DFT results

Task: estimate the DFT (PBEsol) result for Ca2MgMoO6 (Fm-3m) (remark: doubtful).
Answer: effective mass of electrons 0.99 m_0